Computed values

We ran r²SCAN on interstitial S in Hf3GeN in Cmcm (remark: with one N atom pushed out of its site) and found that its lattice volume expansion due to a single sulfur interstitial is 22.2 Å^3. When the sulfur interstitial in Cr5N6 in P6_3/mcm is calculated with r²SCAN, the lattice volume expansion due to a single sulfur interstitial is 18.2 Å^3 and the S-induced change in net cell magnetic moment (one atom added) is 2 μB.